Simulation summary

tetragonal BaNi₂As₂ [I4/mmm] by PBEsol → formation energy -0.70 eV/atom